At the GFN1-xTB (tight binding) level, Ga3AlN4 in Cm (-2.4% uniaxial strain along [001]) shows a ΔE vs. the undeformed cell of 3.360 meV per atom and a uniaxial stress σ (positive in tension) of -3.485 GPa. At the DFT-PBEsol level, ilmenite NbLiO3 ((0001)-plane biaxial strain: +1.2%) shows a ΔE vs. the undeformed cell of 3.091 meV per atom and a ⟨σ∥⟩ (tension positive) of 3.700 GPa. According to PET-OMAD-S (machine-learned potential), Hf4ZrN5 in I4/m (+1.6% biaxial strain in the (001) plane) has a ΔE vs. the undeformed cell of 11.15 meV per atom and a ⟨σ∥⟩ (tension positive) of 9.296 GPa. According to DFT-PBEsol, Co8Ta3Ti in P-4m2 ((001)-plane biaxial strain: -1%) (remark: doubtful) has a ΔE vs. the undeformed cell of 3.516 meV per atom.